First-principles data

DFT (r2SCAN) gives orthorhombic CrHf15N8 [Imm2, No. 44] a largest atomic moment of 2.45 μB, a magnetisation of 0.00 T, a size of the spin polarisation at Fermi level of 0.00 % and a lead of parallel spins over the best other order of -23 meV per magnetic atom.